When fluorite-type SnO2 (space group Fm-3m, No. 225) (on the lattice of ZrO2) is calculated with rigid-ion Morse (force field), the Voigt–Reuss–Hill shear modulus is 93.35 GPa, the Hill-averaged Young's modulus is 245.2 GPa, the elastic modulus C11 is 594.1 GPa, the elastic modulus C12 is 31.02 GPa and the elastic modulus C44 is 34.61 GPa. In the lab, unstrained SnO2 (P42/mnm) shows a shear modulus of 101.7 GPa and a Young's modulus of 236 GPa (298 K).

We ran r²SCAN on YAlN2 (space group P4/mmm) and found that its Voigt–Reuss–Hill shear modulus is 143.1 GPa, its Hill-averaged Young's modulus is 342.7 GPa, its elastic modulus C11 is 384.6 GPa, its elastic modulus C12 is 67.89 GPa and its elastic modulus C13 is 107.7 GPa.

We ran SevenNet-0 (machine-learned potential) on La2ScAlO6 (space group C2/m, No. 12) and found that its Voigt–Reuss–Hill shear modulus is 65.75 GPa, its Hill-averaged Young's modulus is 173.3 GPa, its VRH Poisson's ratio is 0.318, its speed of sound (longitudinal, polycrystalline) is 6.401 km s⁻¹, its v_t (polycrystal) is 3.308 km s⁻¹ and its θ_D from elastic constants is 477.4 K.

When ordered In0.8Ga0.2Sb (space group Imm2, No. 44) is calculated with PET-OMAD-S (machine-learned potential), the Voigt–Reuss–Hill shear modulus is 20.60 GPa, the Hill-averaged Young's modulus is 53.00 GPa, the VRH Poisson's ratio is 0.286, the Vickers hardness (empirical model) is 3.110 GPa, the speed of sound (longitudinal, polycrystalline) is 3.484 km s⁻¹ and the v_t (polycrystal) is 1.906 km s⁻¹.

When cubic perovskite CsCaCl3 (space group Pm-3m) is calculated with PET-OMat-S (machine-learned potential), the Voigt–Reuss–Hill shear modulus is 13.34 GPa, the Hill-averaged Young's modulus is 33.75 GPa, the elastic modulus C11 is 50.93 GPa, the elastic modulus C12 is 10.45 GPa, the elastic modulus C44 is 10.03 GPa and the VRH Poisson's ratio is 0.265.

When ScInO3 (space group R32, No. 155) is calculated with SevenNet-l3i5 (machine-learned potential), the Voigt–Reuss–Hill shear modulus is 64.44 GPa, the Hill-averaged Young's modulus is 170.8 GPa, the elastic modulus C11 is 268.0 GPa, the elastic modulus C12 is 141.1 GPa, the elastic modulus C13 is 111.9 GPa and the elastic modulus C33 is 219.4 GPa.

We ran SevenNet-0 (machine-learned potential) on Ga2AlN3 (space group P63mc) and found that its Voigt–Reuss–Hill shear modulus is 95.21 GPa, its Hill-averaged Young's modulus is 244.2 GPa, its elastic modulus C11 is 328.2 GPa, its elastic modulus C12 is 142.7 GPa, its elastic modulus C13 is 102.5 GPa and its elastic modulus C33 is 331.7 GPa.

When Al2NP (space group P3m1, No. 156) is calculated with MACE-MPA-0 (machine-learned potential), the Voigt–Reuss–Hill shear modulus is 54.37 GPa, the Hill-averaged Young's modulus is 141.4 GPa, the elastic modulus C11 is 175.1 GPa, the elastic modulus C12 is 84.06 GPa, the elastic modulus C13 is 74.47 GPa and the elastic modulus C33 is 255.9 GPa.